Calculated properties

ωB97M-V//ωB97X-D3(BJ) predicts that the gas-phase dissociation GaMe2(hmds)⁺ → GaMe2⁺ + hmds (hmds: bis(trimethylsilyl)amido) (remark: not checked against measurements) has a 0 K dissociation energy of 2.37 eV. r2SCAN on HSE06 geometries gives the complex formed by a Ti-for-Hf substitution and H in an interstitial position in HfO2 (space group Pca2_1) (charge 0, spin 1/2, about C1 symmetry, nucleus: Ti with 7 O at 2.08 to 2.34 Å and 1 H at 2.30 Å, part of the defect and with the most spin) (remark: the electron may be partly the host's own) a N↑ − N↓ in the atom's Voronoi cell of 0.892 electrons. ωB97M-V//ωB97X-D3(BJ) predicts that the gas-phase dissociation Y(NH2)(OiPr)2 → Y(OiPr)2 + NH2 (remark: not checked against measurements) has a BDE(0 K) of 4.10 eV. r2SCAN ΔSCF on r2SCAN+rVV10 geometries predicts that an F atom (in F4Mo; bonded to Mo, and to Ga of the surface) of the adsorbed product of the step O-H* + O-MoF5* → (O)2MoF4* + HF (earlier: MoF6 binds at O-H and loses F as HF) on amorphous InGaZnO4 with 6.9 OH per nm² (coverage 0.86 per nm²) (remark: its lab check passed, but had no case like this; one small patch, and a learned potential made the glass; the surface is metastable, as it has a lower form; the product may have lower forms) has a F 1s binding energy (referenced to the vacuum level of the adsorbate-free surface, calibrated to one measured line) of 690.34 eV. LC-ωPBE-D3(BJ)/SMD//B3LYP-D4 gives the aqueous-phase hydrolysis of the Ge-Si linkage by water in the GeH2(SiH3)-SiH3 cluster representing SiGe (adduct-free direct route in pure H₂O, 2 explicit waters in addition to the reactants) (remark: this method missed its lab check; ωB97M-V's barriers for Ge and SiGe are far above those from measured etch rates) a largest free energy barrier at 25 °C measured from the reactants or any preceding minimum of 224.0 kJ mol⁻¹ and a lg(k/s⁻¹) per bond from Eyring theory in pure H2O at 25 °C of -26.4. RPBE//r2SCAN+rVV10 predicts that H-terminated Ge(100)-(2×1), one H per dimer atom, after substituting F for 1.6 H per nm² (periodic surface cell, 1.28 nm² in area) (remark: r2SCAN+rVV10 missed its lab check on level shifts) has a vacuum level shift relative to the unmodified surface, referenced to the electrostatic potential deep in the slab of 0.56 eV. HSE06 on r2SCAN+rVV10 geometries predicts that Ca-Zr co-doped wurtzite AlN with 16.7% Ca and 16.7% Zr on the cation sites ((0001) film, -3% biaxial strain, one Al32Ca8Zr8N48 SQS, lowest-barrier unconstrained switching path found, 48 f.u.) has a computed energy band gap (at the transition state) of 3.1 eV. DD-RSH-CAM gives a Sr-for-Mg substitution in normal spinel MgAl2O4 (remark: a charge may not be stable) a zero-phonon line energy E_ZPL for capture of an electron by the defect with charge +1 of 7.46 eV, a relaxation energy E_rel (electron capture, initial charge +1) of 1.59 eV, an average vibrational quantum for electron capture by a centre of charge +1 of 84 meV, a HR factor S, lower limit (e⁻ capture, charge state +1) of 19.0, a configuration-coordinate crossing-point barrier for electron capture by the +1 charge state of 5.40 eV and a free-to-bound emission peak (radiative electron capture, initial q = +1) of 5.86 eV. RPBE on r2SCAN geometries gives Na on Al's site in OsAl (space group Pm-3m) (remark: not checked against measurements) a solution energy of Na relative to bulk Na and bulk Al of 4.72 eV. transition-state theory on HSE06-D3(BJ)//r2SCAN+rVV10 gives the etch step (*O)2SiF2 + HF(g) → (*O)SiF3 + *OH (HF breaking the Si-O back bond; once the site has reacted with 1 HF) on a-SiO2 with 4.1 F atoms/nm² (Si site, starting coordination 2 F (1.56, 1.57 Å) + 2 O (1.60, 1.60 Å), rupture of the 1.60 Å bond, lateral cell area 1.45 nm²) (remark: r2SCAN+rVV10 missed its lab check on barriers; one patch of a glass that a learned potential made; one site of one small amorphous model; the surface is metastable, as it has a lower form) a log10(r/s⁻¹) for barrier crossing per vacant site from the gas at 1 Torr and 25 °C of -12.5, a log10(r/s⁻¹) for barrier crossing per vacant site from the gas at 1 Torr and 250 °C of -6.3, a log10(r/s⁻¹) for barrier crossing per vacant site from the gas at 1 Torr and 600 °C of -2.9, a common logarithm of the rate coefficient in s⁻¹ for crossing the barrier from the adsorbed state at 25 °C of -6.9, a common logarithm of the rate coefficient in s⁻¹ for crossing the barrier from the adsorbed state at 250 °C of 1.1 and a common logarithm of the rate coefficient in s⁻¹ for crossing the barrier from the adsorbed state at 600 °C of 5.4. rev-vdW-DF2 predicts that PF3 adsorbed on Ni-terminated δ-Ni2Si(100) (axes b < a < c) precovered with 8.6 SiCl per nm² (1.05 nm² cell) (remark: this method missed its lab check on clean surfaces; the layer rearranges into a lower form than its reference; it binds differently on the clean surface) has an adsorption energy relative to that on the clean surface (positive = destabilized) of 1.49 eV. harmonic transition-state theory on optB88-vdW//rev-vdW-DF2 predicts that the reaction Ta(N(CH3)2)4(NH3)* → Ta(HN(CH3)2)(N(CH3)2)3(NH2)* on N-terminated ε-TaN(10-11) (remark: the same calculation in rev-vdW-DF2 missed its lab check on barriers; a reactant or product has no intact minimum; further bonds break past the saddle) has a lg(k_fwd/s⁻¹) at 200 °C of 4.7, a lg(k_fwd/s⁻¹) at 300 °C of 6.0 and a lg(k_fwd/s⁻¹) at 400 °C of 6.9. r2SCAN+rVV10 on rescaled r2SCAN geometries predicts that I in an interstitial position in TiSi2 (space group Fddd) (energetically most favorable site, I dislodges Si and takes its place, 5 Ti and 10 Si around I, host Si moved off regular sites, for HI decomposing to dissolved I and free H2) (remark: not checked against measurements; the small cell strains the interstitial, raising its energy) has an E_sol (no ZPE) of 4.68 eV and an E_sol incl. r2SCAN ZPE of 4.70 eV. r2SCAN with semicore states gives an O atom (bonded to 1 Ga and 3 Zn at 1.93 to 2.07 Å) in a-In–Ga–Zn–O with cation ratio In:Ga:Zn = 1:1:4 (defect-free quenched configuration #6) (remark: such values missed their lab check; a learned potential made the glass) a NQCC C_Q for ¹⁷O of 1.68 MHz. DFT (r2SCAN) gives a Fe-for-Hf substitution in ordered Hf0.5Zr0.5O2 (space group Pc) (total magnetization (μB): 5 for q = +1, 6 for q = 0) (remark: the same atoms are lower as another defect; the spin is unsure; a lower electronic state was found; the host also self-traps holes; from an extrapolated curve; such barriers missed their lab check, and real ones can be far lower) a classical hole-capture energy barrier from the crossing of the configuration-coordinate curves, initial charge 0 of 0.05 eV and a ΔEb for h⁺ capture (Marcus), initial charge state 0 of 0.07 eV. hybrid DFT (HSE06) predicts that a Fe-for-Al substitution in Y3Al5O12 garnet (24d Wyckoff site with 4 oxygen neighbors, average site–O distance 1.77 Å) (remark: this method missed its lab check) has a highest stable charge q of 2 e and a minimum stable charge q_min of -1 e. r2SCAN with semicore states predicts that an O atom (bonded to 3 In at 2.06 to 2.17 Å) in amorphous In-Ga oxide (In:Ga = 3:1) (defect-free, quenched sample 8) (remark: such values missed their lab check; a learned potential made the glass) has a NQCC C_Q for ¹⁷O of -3.24 MHz. r2SCAN+rVV10 gives ZrO2:Y,H (P21/c monoclinic) with 3.12% cation-site Y and 1.56% anion-site H (zero external stress, random alloy modelled by one Zr31YO63H SQS) a calculated density of 5.785 g cm⁻³ and an effective polar-mode frequency of 353 cm^-1. r2SCAN ΔSCF on r2SCAN+rVV10 geometries gives a surface Ti atom (bonded to 5 N, and to O of the adsorbate; level with the adsorbate-free surface's top heavy atom) beside the adsorbed product of the step CoCp(CO)2 → Co(C5H5)(CO)* + CO* on clean (100)-oriented TiN surface (adsorption density 0.86 nm⁻²) (remark: its lab check passed, but had no case like this; the product may have lower forms) a XPS chemical shift of Ti 2p3/2 from the substrate component of 0.32 eV, a Ti 2p3/2 initial-state shift vs. the substrate line of 0.41 eV and a Ti 2p3/2 final-state shift vs. the substrate line of -0.09 eV. collision-limit rate theory on PBE0-D3(BJ)//ωB97X-D3(BJ) gives the gas-phase abstraction AlH(CH3)2 + Br → Al(CH3)2 + HBr (remark: no saddle was found, and the real rate may be far lower; the pair may be trapped as a complex) a log10 of an upper bound on the high-pressure-limit rate coefficient in cm³ molecule⁻¹ s⁻¹ at 100 °C of -9.4, a log10 of an upper bound on the high-pressure-limit rate coefficient in cm³ molecule⁻¹ s⁻¹ at 200 °C of -9.4, a log10 of an upper bound on the high-pressure-limit rate coefficient in cm³ molecule⁻¹ s⁻¹ at 300 °C of -9.3 and a log10 of an upper bound on the high-pressure-limit rate coefficient in cm³ molecule⁻¹ s⁻¹ at 400 °C of -9.3. harmonic transition-state theory on rev-vdW-DF2 predicts that the reaction SiH2Cl2* → SiH2Cl* + Cl* on Si-terminated Mo3Si(110) precovered with 5.9 I per nm² (1.35 nm² cell) (remark: this method missed its lab check on clean surfaces' barriers; the saddle has no imaginary mode on a rigid slab; the layer rearranges into a higher form than its reference, and a lower one may exist; any barrier to entering the layer is left out; DFT didn't follow the whole path) has a log10 of the reactive sticking coefficient at 300 °C, neglecting site blocking by the layer of -18.8. HSE06-D3//r2SCAN+rVV10 gives SiH2Cl2 adsorbed on a bare NiO(100) slab (non-dissociative adsorption, θ = 0.73 nm⁻²) (remark: not checked against measurements; no Hubbard U) an Ead (negative values indicate attraction to the surface) of -1.76 eV. PBEsol on r2SCAN geometries predicts that Y diffusion via vacancies in VN (space group P-6m2) (replacing vanadium, with a vanadium-site vacancy as its partner) (remark: not checked against measurements; a structure wasn't relaxed in its final electronic state) has a solute–vacancy binding energy (positive = attractive) of 1.40 eV. r2SCAN+rVV10//rev-vdW-DF2 predicts that the reaction Zr(CH3)Cp2* → ZrCp2* + CH3* on Si-terminated ZrSi2(021) (axes c < a < b) (remark: this method puts whole depositions too far uphill) has a ΔEr (each adsorbed species calculated separately) of -1.20 eV.